DFT-PBEsol predicts that a sheet of BN has a VBM depth below vacuum of 5.9 eV.